DFT results

[PBE0-D3(BJ)] gas-phase reaction ZnCl(OEt) → Zn(OEt) + Cl: bond dissociation enthalpy at 298 K = 431.0 kJ mol⁻¹, entropy change of the reaction at 298 K and 1 bar = 131 J/(mol K)
[r2SCAN-D4//PBE0-D3(BJ)] gas-phase reaction HfCl4(NH3) → HfCl4 + NH3 (remark: not checked against measurements): bond dissociation enthalpy at 298 K = 92.0 kJ mol⁻¹
[ωB97M(2)//PBE0-D3(BJ)] gas-phase reaction SnF(OH)3 → Sn(OH)3 + F: bond dissociation enthalpy at 298 K = 472.5 kJ mol⁻¹
[PBE0-D3(BJ)] gas-phase reaction Ru(CO)3 → Ru(CO)2 + CO (remark: this method missed its lab check; a ground state's spin is unsure): bond dissociation enthalpy at 298 K = 173.7 kJ mol⁻¹, entropy change of the reaction at 298 K and 1 bar = 142 J/(mol K)
[PBE0-D3(BJ)] the gas-phase reaction AsH2(nPr) → AsH2 + nPr: bond dissociation enthalpy at 298 K = 250.5 kJ mol⁻¹, entropy change of the reaction at 298 K and 1 bar = 179 J/(mol K)
[CCSD(T)//PBE0-D3(BJ)] gas-phase reaction TeCl2 → TeCl + Cl (remark: spin-orbit coupling is treated only roughly): bond dissociation enthalpy at 298 K = 240.7 kJ mol⁻¹
[CCSD(T)//PBE0-D3(BJ)] gas-phase reaction SiMe3(SH) → SiMe3 + SH (remark: not checked against measurements): bond dissociation enthalpy at 298 K = 391.3 kJ mol⁻¹
[ωB97M(2)//PBE0-D3(BJ)] gas-phase reaction SnCl4(thf) → SnCl4 + THF, thf: tetrahydrofuran (remark: not checked against measurements): bond dissociation enthalpy at 298 K = 53.5 kJ mol⁻¹
[r2SCAN-D4//PBE0-D3(BJ)] gas-phase reaction GaMe3(SMe2) → GaMe3 + Me2S (remark: this method missed its lab check): bond dissociation enthalpy at 298 K = 58.7 kJ mol⁻¹
[CCSD(T)//PBE0-D3(BJ)] gas-phase reaction Ag(NEtMe) → Ag + NEtMe (remark: not checked against measurements): bond dissociation enthalpy at 298 K = 132.1 kJ mol⁻¹
[ωB97M-V//PBE0-D3(BJ)] the gas-phase reaction TaF5(py) → TaF5 + pyridine, py: pyridine (remark: not checked against measurements): bond dissociation enthalpy at 298 K = 140.4 kJ mol⁻¹, ΔG_rxn at 298 K and 1 bar = 91 kJ mol⁻¹, ΔG_rxn at 500 K and 1 bar = 57 kJ mol⁻¹, ΔG_rxn at 700 K and 1 bar = 23 kJ mol⁻¹
[PBE0-D3(BJ)] gas-phase reaction ZnMe(OMe) → ZnMe + OMe (remark: not checked against measurements): bond dissociation enthalpy at 298 K = 338.6 kJ mol⁻¹, entropy change of the reaction at 298 K and 1 bar = 141 J/(mol K)